First-principles data

Calculations on amorphous Si0.7B0.15La0.15O1.85 with r2SCAN+rVV10 (remark: a learned potential made the glass) yield a vibrational specific heat (harmonic, T = 500 K) of 0.783 kJ/(kg K) and a vibrational specific heat (harmonic, T = 600 K) of 0.833 kJ/(kg K).